First-principles data

Within r2SCAN, the (110) InGaAlP3 surface (Cmc21) (3.9 Å film) is found to have a computed lowest direct bandgap of 2.725 eV.
A neutral V interstitial in Ba3Hf2VO9 (P-3m1) (30-atom cell, from the pure elements) was studied in PBEsol (remark: doubtful), where its ΔEf equals 4.2 eV.